DFT results

Task: estimate the PBEsol result for Fe substituting for Mn in Mn2AlB2 MAB phase (space group Cmmm) (1 in 10).
Answer: lattice constant a 2.872 Å, unit-cell edge length b 10.99 Å, cell length c 2.804 Å, average nearest-neighbor distance at the 6-coordinate dopant site 2.117 Å and per-atom volume change ΔV/V0 0.311 %

Q: What does PBEsol give for a two-dimensional (2D) nanosheet of TaWSe4 (space group Cm) (2 layers thick)?
A: The vacuum work function is 5.40 eV.

Q: What does PBEsol give for the (110) surface of cubic BAs (space group F-43m) (13.5 Å film)?
A: The EA is 4.87 eV.

Task: estimate the PET-MAD-S 1.6 (machine-learned potential) result for the (001) surface of Zn2C (space group P42/mnm) (4.9 Å film).
Answer: specific surface energy 1.70 J/m^2